compound  case  theory  remark  result
α-cristobalite SiO2(101) surface with a single-silanol density of 4.9 nm⁻²  reaction O-SiH2(NHtBu)* + O3 → O-SiH(NHtBu)(OOOH)* (oxidant's insertion; following O-H* + SiH2(NHtBu)2 → O-SiH2(NHtBu)* + tBuNH2; the grafted Si is bonded to one O of the surface), periodic surface cell, 1.63 nm²  transition-state theory on rev-vdW-DF2//r2SCAN+rVV10  not checked against measurements; one determinant describes ozone poorly  log10 of the gas-surface reaction rate in s⁻¹ per free site at a reactant gas pressure of 1 Torr and 100 °C 4.7; log10 of the gas-surface reaction rate in s⁻¹ per free site at a reactant gas pressure of 1 Torr and 200 °C 4.1; log10 of the gas-surface reaction rate in s⁻¹ per free site at a reactant gas pressure of 1 Torr and 300 °C 3.7; log10 of the gas-surface reaction rate in s⁻¹ per free site at a reactant gas pressure of 1 Torr and 400 °C 3.5
alpha-aluminum oxide  substitutional Si impurity at the Al site paired with a substitutional Zn impurity at the Al site, charge -1, spin 1/2, about C1 symmetry, nucleus: O with 1 Si at 1.74 Å and 3 Al at 1.89 to 2.08 Å, 1.74 Å from the atom with the most spin  PBEsol on HSE06 geometries  this charge is never the stable one  isotropic hyperfine interaction with the oxygen-17 nucleus -115 MHz; A_dip(¹⁷O) (A∥ = A_iso + 2A_dip) -7.17 MHz; ∫(ρ↑ − ρ↓) dV over the atom's Voronoi cell 0.054 electrons
4H-silicon carbide  substitutional Al impurity at the Si site paired with a substitutional vanadium impurity at the Si site, 4H polytype, charge -1, spin 1/2, on the hexagonal site of Si and the quasi-cubic site of Si, about Cs symmetry, nucleus: Si with 4 C at 1.86 to 1.89 Å, 3.1 Å from the atom with the most spin, mean of 4 alike  PBEsol on HSE06 geometries  the isotropic part lacks core polarization  Fermi-contact hyperfine coupling a for silicon-29 -37.4 MHz; anisotropic part b of the silicon-29 hyperfine interaction (where A∥ = a + 2b) -1.61 MHz
monoclinic gallium(III) oxide  substitutional Ge impurity at the Ga site paired with a substitutional N impurity at the O site, charge +1, spin 1/2, on the Ga site with 4 O at a mean 1.84 Å and the O site with 3 Ga at a mean 1.87 Å, about C1 symmetry, nucleus: Ga with 4 O at 1.82 to 1.87 Å, 3.39 Å from the atom with the most spin  DD-PBE0 on HSE06 geometries  the isotropic part lacks core polarization  Fermi contact term for ⁶⁹Ga -7.60 MHz; b(⁶⁹Ga) (axial hf term, A∥ = a + 2b) 0.40 MHz